{"formula": "GeBi4Te7", "sg": "P-3m1", "case": "neutral Te vacancy (site 4 of 4), 36-atom cell, from the pure elements", "xc": "r2SCAN+rVV10", "remark": "doubtful", "ΔEf [eV]": 2.13}